- gaseous Rh(iPr-amd)(CO), name: carbonyl(N,N'-diisopropylacetamidinato)rhodium: ωB97M-V//ωB97X-D3(BJ) Rh 4d AO contribution to the ionized MO (vertical ionization) 51 %, N 2p AO contribution to the ionized MO (vertical ionization) 39 %, C 2p AO contribution to the ionized MO (vertical ionization) 4 %, rms radius of the hole orbital for vertical ionization 1.7 Å
- gaseous Rh(MeCp)(CO), name: carbonyl(methylcyclopentadienyl)rhodium: ωB97M-V//ωB97X-D3(BJ) (remark: a ground state's spin is unsure) Rh 4d AO contribution to the ionized MO (vertical ionization) 50 %, C 2p AO contribution to the ionized MO (vertical ionization) 43 %, O 2p AO contribution to the ionized MO (vertical ionization) 4 %, rms radius of the hole orbital for vertical ionization 1.8 Å
- gaseous RhF(OH), name: fluoro(hydroxo)rhodium: ωB97M-V//ωB97X-D3(BJ) Rh 4d AO contribution to the ionized MO (vertical ionization) 52 %, Rh 5s AO contribution to the ionized MO (vertical ionization) 25 %, O 2p AO contribution to the ionized MO (vertical ionization) 10 %, F 2p AO contribution to the ionized MO (vertical ionization) 9 %, fraction of the orbital vacated by vertical ionization not spanned by the occupied free-atom shells 4 %, rms radius of the hole orbital for vertical ionization 1.4 Å